{"formula": "Hg3Zn3Se3STe2", "sg": "Cm", "xc": "vdW-DF-C09", "remark": "doubtful: it includes the strain energy of another functional's geometry", "formation energy referenced to the Cm phases of Hg3Zn3Se4Te2 and Hg3Zn3S4Te2 [meV atom⁻¹]": -3.990}